[1-10] asymmetric tilt Σ3 (331)/(5 5 11) GB of Si (diamond structure); r²SCAN; minimum Si-Si distance: 2.31 angstrom